We ran r2SCAN meta-GGA on the (11-20) surface of PtNi2Cu3 (P-6m2) (7.7 Å film) and found that its nearest-neighbor distance averaged over all atoms is 2.423 Å, its z_max − z_min of the slab's atomic positions is 6.833 Å and its separation of the closest pair of atoms is 2.298 Å.

When the (100) facet of H2MnOCl2 (Pnma) (t_film = 8.9 Å) is calculated with DFT (PBEsol), the electron affinity is 3.66 eV.

When Be3Zn4Te7 (R3m) is calculated with r2SCAN meta-GGA, the formation energy from the elements is -0.49 eV per atom.

When the (10-10) facet of cesium thorium iodide (Cs2ThI6) (P-3m1) (t_film = 21.7 Å) is calculated with DFT (PBEsol), the electron affinity is 2.46 eV.

When substitutional Cl on the O site (site 2 of 3) in barium calcium hafnium oxide (BaCaHf2O6) (Imm2) (1 of 18 replaced) is calculated with r2SCAN+rVV10, the energy of substitution is 5.07 eV.

When a slab model of the (110) surface of NbVMn2 intermetallic (roughly 10 Å in thickness, outermost Mn sites occupied by Co) is calculated with HSE06 hybrid DFT, the work function Φ is 4.32 eV.

When Bi substituting for S in TeS2 (C2) (1 in 16) is calculated with r2SCAN+D3(BJ), the energy of substitution is 0.38 eV.

We ran r2SCAN meta-GGA on a neutral N interstitial in Hf5ZrN6 (R32) (48-atom cell, from the pure elements) (remark: doubtful) and found that its energy of formation is 2.83 eV.